Simulation summary

At the vdW-DF level, the silver copper sulfide Ag₂CuS₂ in No. 14 shows a cell volume per atom of 20.3 Å³/atom. At the r2SCAN level, the cesium selenide CsSe₃ in No. 2 shows a lattice constant a of 4.850 Å, a lattice parameter b of 9.987 Å, a unit-cell edge length c of 12.13 Å, a density ρ of 4.210 g/cm3, a mean distance to the closest neighbouring atom of 2.683 Å and a d_min(Se–first shell) of 2.326 Å.